We ran r2SCAN+D3(BJ) on Br substituting for Se (site 3 of 4) in Hf3TiSe8 (P-3m1) (1 in 24) and found that its substitutional energy is -0.68 eV.

We ran HSE06 on As substituting for P in AlPO4 (Cmcm) (1 in 8) and found that its substitutional energy is 4.16 eV.

When I substituting for Te (site 2 of 2) in Ag2ZnSnSTe3 (Cm) (1 in 12) is calculated with r2SCAN+D3(BJ)-ATM (remark: doubtful: it includes the strain energy of another functional's geometry), the substitutional energy is -0.07 eV.

We ran MACE-MPA-0+D3(BJ) (machine-learned potential) on Ir substituting for Sr (9-fold site) in Ruddlesden–Popper Sr3Ti2O7 (I4/mmm) (1 in 12) and found that its substitutional energy is 8.71 eV.

When substitutional I on the Te site (I$_{\mathrm{Te}}$) in Y$_4$As$_3$Te (Pmmm, orthorhombic) (1 in 4) is calculated with MS0 (remark: doubtful: it includes the strain energy of another functional's geometry), the substitutional energy is 1.27 eV.

When Au substituting for Hg (site 2 of 2) in CdHg3Te4 (P-4m2) (1 in 12) is calculated with PBEsol, the substitutional energy is 0.56 eV.

We ran PET-OMAD-S (machine-learned potential) on substitutional Sn on the Ti site (Sn$_{\mathrm{Ti}}$) (7-fold site) in Ti$_3$B$_4$ (C2/m, monoclinic) (1 in 15) and found that its substitutional energy is 3.51 eV.

When substitutional Mo on the Cd site (Mo$_{\mathrm{Cd}}$) in CdAs$_2$ (I4$_1$22, tetragonal) (1 in 16) is calculated with SCAN+rVV10 (remark: doubtful: it includes the strain energy of another functional's geometry), the substitutional energy is 2.70 eV.